Compound	Case	Theory	Remark	Result
Ni/Cu(100), single adatom at a close-packed step	-	transition-state theory on r²SCAN+rVV10	this method missed its lab check on barriers	rate per path of hopping on the terrace (25 °C) 18 s⁻¹; rate per path of hopping on the terrace (100 °C) 3400 s⁻¹; rate per path of hopping on the terrace (250 °C) 1.4e+06 s⁻¹; rate per path of hopping on the terrace (400 °C) 3.8e+07 s⁻¹
α-cristobalite SiO2(101) with 4.9 single silanols per nm²	band of the bend of OH bonded to Al and Si (one mode per cell) at the reacting site after the step O-SiMe3* + AlMe2(OiPr) → O-AlMe(OiPr)* + SiMe4 (earlier: SiMe3(NMe2) binds at O-H and loses NMe2 as HNMe2), 1.6 nm² cell	PBEsol	such values missed their lab check in r2SCAN+rVV10; the product may have lower forms	harmonic wavenumber 1106 cm-1